DFT results

Formula  Symmetry  System  Method  Remark  Result
Cu  Fm-3m  Ag randomly substituted for Cu, c = 25.0/100 per lattice site  r2SCAN on PBEsol geometries  -  N(E_F) 0.28 states/(eV atom)
Al3Sc  Pm-3m  Ir randomly substituted for Al, 2.9 defects per 100 lattice sites, i.e. 4% of the Al sublattice  LDA on PBEsol geometries  -  N(E_F) 0.36 states/(eV atom)
Ti36Si24N40 as a non-crystalline solid  -  melt-and-quench method  GGA-PBEsol  not fully relaxed; a learned potential made the glass  DOS at the Fermi level 0.45 states/(eV atom)
Ir  Fm-3m  Ga randomly substituted for Ir, c = 2.9/100 per lattice site  GGA-PBEsol  -  N(E_F) 0.88 states/(eV atom)